First-principles data

AuCd (P4/mmm); HSE03+SOC; calculated electronic band gap: 0.00 eV